r²SCAN run on PdTi6S12 [C2/m, monoclinic] (remark: metallic, and in good metals electrons carry most of the heat) finished: ratio of bulk modulus to shear modulus = 1.69, compressional wave velocity = 5.11 km/s, vt = 2.94 km/s, average sound velocity = 3.26 km/s, θ_Debye = 365 K, lower limit of lattice thermal conductivity = 0.86 W/(m K)
r²SCAN run on Cu3Au8 [C2/m, monoclinic] finished: average volume of copper atoms by Bader partitioning = 11.4 Å³, average volume of gold atoms by Bader partitioning = 17.8 Å³
HSE06 run on Sn2O(CO3) [P2_12_12_1, orthorhombic] finished: calculated Eg = 4.1 eV
r²SCAN run on Y2ScP3 [P-3m1, trigonal] finished: unscreened free-electron (Drude) plasma energy = 2.08 eV, lowest volume plasmon energy Ep = 16.72 eV, solar absorptance of an opaque sample = 62 %, luminous transmittance T_lum for a 10 nm thin film = 38 %, hyperbolic bandwidth = 0.00 eV, mean imaginary part of the interband dielectric function from 800 to 2500 nm = 6.8
r2SCAN+rVV10 run on Na4GaBr5 [C2/m] finished: hole eff. mass (8° from ab-plane normal) = 1.5 m0, mh* along b = 1.7 m0, m* of holes at 8° from the a-axis = 3.2 m0
r²SCAN run on ZrCoNiIn [F-43m, cubic] finished: imaginary dielectric function ε2 (interband only) at 0.5 eV = 8.4, imaginary dielectric function ε2 (interband only) at 0.75 eV = 10, imaginary dielectric function ε2 (interband only) at 1 eV = 15, imaginary dielectric function ε2 (interband only) at 1.25 eV = 18, imaginary dielectric function ε2 (interband only) at 1.5 eV = 22, imaginary dielectric function ε2 (interband only) at 2 eV = 24
r²SCAN run on Hf2TiInC [P4/mmm] finished: DOS at the Fermi level (SOC included) = 0.58 per eV per atom
r²SCAN run on Zr2Ti5Co2Pd [P4/mbm] finished: maximum ρλ over the transport axes = 28.9 ×10⁻¹⁶ Ω m²